r²SCAN predicts that Si3Ge:Te (P-4m2, [Te] = 1.9×10²⁰ cm⁻³, 1.56% of Ge sites) (ordered alloy, periodic dopants (q = 0, site sym. -42m), undoped r2SCAN cell) (remark: not checked against measurements) has a mean bond distance between the tellurium atom and its first neighbours of 2.669 Å, a shift of Te away from its nominal lattice site of 0.00 Å and a mean radius R1 of the replaced atom's first coordination shell in the dopant-free host of 2.396 Å.